| Formula | System | Theory | Remark | ΔE relative to on-surface N [eV] |
|---|---|---|---|---|
| atomic nitrogen incorporated interstitially just below the (100)-oriented Rh surface | weakest-bound of 6 N_ads per cell (10.4 nm⁻²) taken to its lowest-energy site with depth between 2.15 and 4.3 Å, the rest remaining N_ads | RPBE on rescaled rev-vdW-DF2 geometries | the same calculation in rev-vdW-DF2 missed its lab check on pure metals; reference state: metastable, as a structure with two adatoms bonded lies lower | 0.47 |